Computed values

formula; case; functional; remark; energy change per molecule on reaction of the gas with the uncoated surface (negative if energy is released) [eV]; WF of the uncoated surface [eV]
bare Ta(110) surface; ordered monolayer of the phosphonic acid C11H23O3P (R-PO(OH)2 → RPO3H* + ½ H2, R = undec-10-enyl), coverage 3.72 molecules nm⁻², 2 per surface cell; BEEF-vdW on rev-vdW-DF2 geometries; not checked against measurements; -3.35; 5.00